Within optB88-vdW, a (010) slab of ordered NbAs0.5P0.5 (space group Imm2, No. 44) (t_film = 6.8 Å) is found to have a vacuum work function of 4.86 eV.
The point defect Sb_{Se} (next to 2 Ti and 1 Zr) in a sheet of ordered Zr0.5Ti0.5Se2 (1-in-24 replacement) was studied in DFT-PBEsol, where its vacuum work function equals 5.36 eV.
B4Sb3P (space group P-43m, No. 215) was studied in DFT (LDA), where its volume per atom equals 15.7 Å3/atom.
Pt3CuAl4 (space group R3) was studied in DFT-PBEsol, where its cell parameter a equals 6.844 Å and its lattice parameter c equals 8.389 Å.
Within DFT (LDA), Fe2As (space group P4/nmm, No. 129) is found to have an average DOS within approximately ±0.2 eV of the Fermi level of 1.094 states/eV per atom, a spin polarization ratio near the Fermi energy of -53.78 % and a maximum local spin moment of 1.994 μB. Measurements on Fe2As (P4/nmm) find an ordered moment of 2.05 μB (Cu2Sb type, for Fe, site M(II)).
A neutral N vacancy (site 3 of 4) in In3AlN4 (space group R3m) (32-atom cell) was studied in DFT-PBE, where its maximum host-atom displacement equals 0.153 Å.
A (101) slab of phi-AgIn2 (t_film = 8.9 Å) was studied in DFT-r2SCAN, where its vacuum work function equals 4.01 eV.
Within HSEsol, the point defect Mg_{Li} (9-fold site) in Li3Sb (space group P63/mmc, No. 194) (1.85% Mg substitution) is found to have a maximum local spin moment of 0.040 μB.